DFT results

* AgCuGa2O4 (P-6m2, #187): r2SCAN bulk modulus 167 GPa
* LaGeSe3 (P21/c, #14): TASK TASK-calculated energy separation between the lowest direct gap and the fundamental gap 0.15 eV
* ordered MgSe0.2S0.8 (R-3m, #166): the study of doping limits (r2SCAN+rVV10, against HSE06's band edges) E_pin(p-type) − E_VBM -0.25 eV, CBM energy minus n-type Fermi-level pinning energy 0.04 eV, higher of the two doping limits, each measured into the gap from its band edge 0.04 eV
* Mg16HfTi7O32 (C2): r2SCANh volume per atom 10.8 Å³ per atom
* spinel manganese ferrite(100) (Fd-3m, #227): RPBE Ead of H using RPBE -0.90 eV
* Ag3SnAs7 (P21/m, #11): r2SCAN magnetization M 0.00 μ_B/atom
* Fe2Co5Sn(201) (Pbam, #55): r2SCAN work function 4.57 eV
* NOF (P212121): r2SCAN+rVV10 elastic shear modulus 7 GPa, Young's modulus E 16 GPa
* Sr3P3N7 (P2/c, #13): HSE06 calculated band gap 4.54 eV
* NaAlSi3O8 (P-1, #2): r2SCAN bulk modulus 62 GPa; vs experimental value: bulk modulus = 54 GPa (low albite, single crystal, 298 K, pressure derivative 6, single-crystal X-ray diffraction)
* parakeldyshite (Na2ZrSi2O7) (P-1, #2), (001) face: r2SCAN surface energy 1.01 J/m^2
* Sc7SiS5 (Cmcm, #63): r2SCAN ΔEf -1.78 eV per atom